Computed values

Q: What does r2SCAN+D4 give for CS2O3F2 (P3_121, no. 152)?
A: The lattice energy is 88.9 kJ mol⁻¹.

Q: What does r2SCAN+D4 give for CH4 (I-43m, no. 217)?
A: The lattice energy is 10.9 kJ mol⁻¹.

Q: What does r2SCAN+D4 give for C2F6 (C2/m, no. 12)?
A: The lattice energy is 30.7 kJ mol⁻¹.

Q: What does r2SCAN+D4 give for C2Te2F6 (P2_1/c, no. 14)?
A: The lattice energy is 63.7 kJ mol⁻¹.

Q: What does r2SCAN+D4 give for C4H2ON3ClF6 (P-1, no. 2)?
A: The lattice energy is 98.1 kJ mol⁻¹.